DFT results

[r2SCAN+rVV10//rev-vdW-DF2] reaction Hf(N(CH3)2)2(NH2)(Cp)* → Hf(HN(CH3)2)(N(CH3)2)Cp(NH)* on Hf/N-terminated HfN(100) (remark: this method puts whole depositions too far uphill): reaction energy for separately adsorbed reactants and products = 0.93 eV